Computed values

barium bismuth indium selenide Ba$_{2}$BiInSe$_{5}$ [Cmc2$_{1}$], (021) facet | DFT-r2SCAN (remark: perhaps lowered by a distortion) | specific surface energy: 0.49 J/m2
Cu$_{2}$InBSe$_{4}$ [I-4] | AMSET without the carriers' screening of phonons (r2SCAN's bands fitted to HSE06's, with spin-orbit coupling) | μ$_{h}$ (AMSET, 600 K): 22 cm² V⁻¹ s⁻¹ | AMSET-calculated p-type power factor maximized over carrier concentration at 600 K: 21.0 μW/(cm K²) | Seebeck coefficient calculated with AMSET at 600 K and a hole concentration of 10¹⁹ cm⁻³: 451 uV/K | maximum p-type thermoelectric figure of merit at 600 K (assumed κ$_{L}$): 0.75 | second-best-axis μ$_{p}$ at 600 K computed with AMSET: 19 cm² V⁻¹ s⁻¹ | polar optical phonon scattering rate of holes in the pure crystal at 600 K: 86.3 per ps
scandium gallium nitride Sc$_{3}$GaN$_{2}$ [P6$_{3}$/mmc] | DFT-r2SCAN | r2SCAN resistivity of a square wire of width 8 nm at room temperature, including any spin-orbit correction: 46.7 μΩ·cm | electron transport relaxation time τ$_{tr}$ at room temperature (Drude model, r2SCAN, incl. any SOC correction): 6.2 fs | phonon-limited resistivity at 77 K from the Ziman formula (r2SCAN, including any spin-orbit correction): 10.99 μΩ·cm | unscreened plasma frequency (r2SCAN, spin-orbit corrected where applicable): 4.01 eV | temperature coefficient of resistivity (TCR) due to electron-phonon scattering at room temperature: 0.350 % per K | ρ$_{max}$/ρ$_{min}$ over directions (r2SCAN, SOC-corrected where applicable): 13.31
La5B2N6 [C2/m], (311) surface | DFT-r2SCAN | specific surface energy: 0.98 J/m2
Zr$_{3}$Te$_{2}$S$_{4}$ [P3m1] | rev-vdW-DF2 | magnetization M: 0.00 μB/atom
yttrium indium sulfide Y$_{3}$InS$_{6}$ [R3] | DFT-r2SCAN | magnetization M: 0.00 μB/atom
chalcopyrite cadmium germanium phosphide [I-42d] | strained cells' levels (r2SCAN, without spin-orbit coupling) | conduction-band deformation potential: 5.2 eV
BaSiTeO$_{6}$ [P312] | DFT-r2SCAN | shear modulus of elasticity: 56 GPa | elastic modulus (E): 145 GPa
sodium gadolinium copper oxide NaGdCu$_{6}$O$_{8}$ [Pm-3] | r2SCAN+U | volume per atom: 10.7 A^3/atom
Al$_{2}$SiSe [I-42d] | DFT-r2SCAN | highest principal lattice thermal conductivity (LTC) at room temperature from an r2SCAN phonon BTE calculation: 18.38 W/(m K)
Bi$_{2}$AsS$_{2}$ [C2/m] | AMSET without the carriers' screening of phonons (r2SCAN's bands fitted to HSE06's, with spin-orbit coupling) | AMSET-calculated electron mobility μ$_{e}$ at 600 K: 42 cm² V⁻¹ s⁻¹ | maximum n-type power factor at 600 K (AMSET): 11.1 μW/(cm K²) | n-type Seebeck coefficient S (10¹⁹ cm⁻³, 600 K, AMSET): -148 uV/K | maximum figure of merit zT under electron doping at 600 K using an assumed lattice thermal conductivity: 0.39 | AMSET electron mobility along the second-best axis at 600 K: 26 cm² V⁻¹ s⁻¹ | electron POP scattering rate at 600 K (undoped crystal): 105.8 per ps
Li3HoP2 [P-3m1] | r2SCAN+rVV10 | shear modulus of elasticity: 59 GPa | elastic modulus (E): 138 GPa
Ti3H4 [Fd-3m] | DFT-r2SCAN | volume per atom: 8.8 A^3/atom
hafnium zirconium nitride Hf$_{2}$Zr$_{3}$N$_{4}$ [C2/m] | DFT-r2SCAN | magnetization M: 0.00 μB/atom
Pd$_{3}$AgBi intermetallic [P2$_{1}$/m], (011) facet | r2SCAN+rVV10 | specific surface energy: 1.34 J/m2
Ti2Si [I4/mcm], (112) surface | DFT-r2SCAN | specific surface energy: 2.36 J/m2
half-Heusler zirconium nickel tin [F-43m] | a photodiode's simulation (drift-diffusion, with HSE06's gap and AMSET on r2SCAN's bands) | photodiode 3 dB bandwidth: 14.22 GHz | bandwidth-efficiency product: 14.22 GHz | saturation current density J$_{sat}$: 1222.8 A/cm² | quantum efficiency at a wavelength of 580 nm: 100 %
potassium fluorochromate [P1] | HSE06+D3 | magnetization M: 0.00 μB/atom
zinc-blende gallium bismuthide [F-43m] | r2SCAN+rVV10 | crystal density: 7.34 g/cm3 | E$_{hull}$ (compound itself excluded from the hull): 5 meV atom⁻¹ | cohesive energy (E$_{coh}$): 2.78 eV atom⁻¹ | density of states at the Fermi level: 0.051 per eV per atom
rock-salt lead polonide | DFT-HSE06 | magnetization M: 0.00 μB/atom
OsSbSe [P2$_{1}$/c], wavelength: 620, thickness: 2500, diameter: 30, bias: 5, gap: HSE06, bands: semilocal | AMSET (on r2SCAN's bands) | photodiode electron mobility μ$_{n}$: 18.5 cm² V⁻¹ s⁻¹ | hole mobility in the photodiode: 47.1 cm² V⁻¹ s⁻¹
alpha-Hf2O(PO4)2 [C2/m] | DFT-HSE06 | lattice contribution to the a-axis thermal conductivity at room temperature (HSE06 + BTE): 4.89 W/(m K) | HSE06 phonon thermal conductivity in the b direction at room temperature from Boltzmann transport theory: 10.20 W/(m K) | lattice thermal cond. κ$_{latt}$ ∥ c (T = 300 K, HSE06, Boltzmann eq.): 3.48 W/(m K) | Λ at κ$_{cum}$/κ$_{L}$ = 0.5 (HSE06 phonon BTE, 300 K): 45.4 nm | isotopically pure mean κ$_{L}$ at room temperature (HSE06, BTE): 6.72 W/(m K) | four-phonon scattering fraction for heat-carrying phonons at room temperature (BTE, HSE06): 13.1 %
δ-AuSn [P63/mmc], (11-24) surface | DFT-r2SCAN | specific surface energy: 0.71 J/m2
Zr$_{2}$Nb$_{2}$Rh intermetallic [I4/mmm] | DFT-r2SCAN | magnetization M: 0.00 μB/atom
ErHSe [P-6m2], (11-22) surface | r2SCAN+rVV10 | specific surface energy: 1.27 J/m2
NbSi [Pnma] | DFT-r2SCAN | magnetization M: 0.00 μB/atom
Sr3Y2Ge3O12 [Ia-3d] | r2SCAN with independent particles and HSE06's gap | Abbe's number: 51.7 | polarization anisotropy of the absorption onset: 0.00 eV | high-frequency dielectric constant ε$_{∞}$ in the independent-particle approximation: 3.18 | photovoltaic efficiency limit for an absorber thickness of 500 nm: 0.0 % | absorption coefficient at 589 nm: 0.00 per μm
K4Pd(PO4)2 [P-1] | DFT-HSE06 | calculated bandgap energy: 3.95 eV
Nd$_{3}$NS$_{3}$ [Pnma] | an independent-particle absorption spectrum (r2SCAN, shifted to HSE06's gap) (remark: 4f levels left out) | calculated offset of the absorption edge above E$_{g}$: 0.66 eV | 589 nm birefringence: 0.014 | index of refraction at 589 nm: 2.77
Zn3Te2Se [Imm2], temperature: 300 | DFT-PBEsol | lattice thermal conductivity along the most conductive direction at room temperature from the Boltzmann transport equation with PBEsol: 11.29 W/(m K) | average κ$_{L}$ at room temperature without isotope scattering (PBEsol, phonon BTE): 11.28 W/(m K) | relative contribution of four-phonon processes to the scattering of heat-carrying modes at room temperature, from the Boltzmann transport equation with the PBEsol functional: 15.7 % | phonon mean free path at 50% cumulative lattice thermal conductivity at room temperature (BTE, PBEsol): 162.2 nm | PBEsol lattice thermal conductivity κ$_{a}$ at room temperature from the Peierls–Boltzmann equation: 11.29 W/(m K) | BTE-calculated LTC parallel to the b axis at room temperature using the PBEsol functional: 10.69 W/(m K)
barium azide [P2$_{1}$/m] | DFT-r2SCAN | calculated Kane parameter E$_{p}$ for the transition across the lowest direct bandgap: 0.00 eV
LaIrO5 [P-1] | r2SCAN, with independent particles | imaginary part of the film's refractive index at 193 nm: 0.72 | n (film, λ = 193 nm): 2.10 | thickness needed to block 193 nm light to OD 3: 145 nm